tetragonal (P42/nmc) Hf0.5Zr0.5O2 with Y on 6.25% of the cation sites and compensating vacancies on 1.56% of the O sites, clamped to the polar phase's (001) plane at 0% biaxial strain, in its own lowest orientation, one quasi-random Hf15Zr15Y2O63 cell | r2SCAN+rVV10 (remark: not checked against measurements; the tetragonal cell is distorted, and is tetragonal only on average) | shortest edge of the pseudocubic cell: 5.055 Å | middle edge of the pseudocubic cell: 5.095 Å | longest edge of the pseudocubic cell: 5.262 Å
clean GaN(10-10), band of the torsion of OH bonded to Ga (one mode per cell) at the reacting site after the step H2O(g) → OH* + H* (at two bonded surface atoms (bare Ga and bare N)), 1.3 nm² cell | PBEsol (remark: the product may have lower forms) | harmonic wavenumber: 456 cm-1